{"formula": "YLuSi2O7", "sg": "C2", "xc": "SevenNet-0 (machine-learned potential)", "bulk modulus B [GPa]": 142}
{"formula": "SiO2", "sg": "P6222", "case": "+3% shear strain between [11-20] and [1-100]", "experiment": "unstrained SiO2 (quartz, P3121): band gap = 9.0 eV (approximate)", "xc": "HSE06@PBE", "theoretical energy gap [eV]": 7.36}
{"formula": "VTiCN", "sg": "P4/mmm", "xc": "PBEsol", "electronic density of states near the Fermi level (within about 0.2 eV) [states/eV per atom]": 0.531, "avg. Fermi velocity v_F [10⁵ m/s]": 4.939, "polycrystalline shear modulus in the Voigt-Reuss-Hill approximation [GPa]": 208.4, "VRH-averaged elastic modulus E [GPa]": 509.1, "stiffness matrix element C11 [GPa]": 537.4, "stiffness matrix element C12 [GPa]": 216.9}
{"formula": "Hf2TiS3Se3", "sg": "P3m1", "case": "biaxially strained by -1.2% in the (0001) plane", "xc": "PBE+D3(BJ)", "mean atomic volume [Å3/atom]": 21.3}